| formula | space group | system | functional | remark | result |
|---|---|---|---|---|---|
| cubic TiSrO$_{3}$ | - | molybdenum interstitial, Δμ$_{i}$ = 0 for all elements, relative to the elemental phases | HSE06 | a lower state may be missing; a hybrid suits this metal reservoir poorly; not checked against measurements | defect formation enthalpy with the Fermi energy at midgap 1.45 eV; energetically most favorable charge state, Fermi level halfway between VBM and CBM 5 e; charge-state +5 formation energy (E$_{F}$ at the VB maximum) -6.88 eV; charge-state +4 formation energy (E$_{F}$ at the VB maximum) -4.76 eV; charge-state +2 formation energy (E$_{F}$ at the VB maximum) 0.48 eV; charge-state +1 formation energy (E$_{F}$ at the VB maximum) 3.32 eV |
| SiH$_{2}$Cl$_{2}$ surface species on ScSi(010) with Sc and Si in the topmost layer (axis lengths c < a < b) | - | - | detailed balance with unit sticking on optB88-vdW//rev-vdW-DF2 | the same calculation in rev-vdW-DF2 missed its lab check on binding energies; some starts fell apart, so it may be short-lived | desorption rate constant at 200 °C, log10(k/s⁻¹) -9.8; desorption rate constant at 300 °C, log10(k/s⁻¹) -5.4; desorption rate constant at 400 °C, log10(k/s⁻¹) -2.3 |
| [Cu(C$_{2}$H$_{4}$N$_{4}$)(H$_{2}$O)$_{5}$]²⁺ complex in water | - | octahedral, doublet, ligand bound by 1 ring N, protonated at ring N; ligand, in any protonation state: 3-amino-1,2,4-triazole | B3LYP-D4/C-PCM with 12 explicit outer waters | - | average distance between Cu and the coordinating ring N of the ligand 1.998 Å; Cu–water bond distance (avg.) 2.192 Å; number of hydrogen bonds donated to outer-sphere water molecules 10; count of accepted hydrogen bonds from outer-sphere water 2 |
| Al$_{7}$InN$_{8}$ | Cm | hydrogen substitutional on nitrogen, ordered alloy, 4b site with 3 Al and 1 In nearest neighbors at an average distance of 1.92 Å | HSE06 | - | distance between H and its nearest neighbor In in the +2 charge state 1.97 Å; off-center displacement of H (charge state +2) 0.10 Å; distance between H and its nearest neighbor Al in the 0 charge state 1.66 Å; off-center displacement of H (charge state 0) 1.32 Å |
| 4H-SiC | P63mc | Cl on C's site, 4H polytype, hexagonal (h) C site, charge +3, no free-carrier scattering, averaged over directions | HSE06 (partly with r2SCAN force constants) + T-matrix and Boltzmann transport | the same calculation in r2SCAN missed its lab check on dopants that give free carriers; the defect's scattering is probably a little low; from a small supercell, whose images affect the defect strongly | lattice thermal conductivity κ$_{L}$ (300 K, 1e17 defects/cm³) 470 W/(m·K); phonon thermal conductivity at 300 K and a defect density of 1 × 10¹⁸ cm⁻³ 461 W/(m·K); lattice thermal conductivity at 300 K for a defect concentration of 1 × 10¹⁹ cm⁻³ 398 W/(m·K); lattice thermal conductivity (LTC) with 1 × 10^20 defects/cm^3 at T = 300 K 239 W/(m·K); phonon heat conductivity for 1 × 10²¹ defects per cubic centimeter at 300 K 108 W/(m·K) |
| W(110) with 3.5 I/nm² on the terrace | - | etch step *WI3 + *I → WI4(g) (the W is an adatom, and takes I from the terrace), 1.13 nm² slab cell | RPBE//r2SCAN+rVV10 | not checked against measurements; other bonds change too; the open-shell product is less sure | overall energy barrier, desorption included (largest energy rise from any state to any later state) 4.02 eV |
| zinc-blende GaP | F-43m | Fe on Ga's site | HSE06 | this method missed its lab check | max. stable charge state q 0.00 e |
| amorphous InGaZnO4 of low density (4.75 g/cm³) | - | In atom (bonded to 5 O; to 6 O without the defect; 2.72 Å from the defect) at an O vacancy holding one H (charge +1; as H on metal; the missing O was bonded to 2 In and 1 Ga; nearest metals Ga at 1.8 Å, In at 2.3 Å, In at 2.7 Å, Zn at 3.2 Å and In at 3.5 Å) | HSE06 on r2SCAN geometries | such values missed their lab check, which had only other elements; a learned potential made the glass | indium-115 quadrupolar coupling C_Q 327 MHz |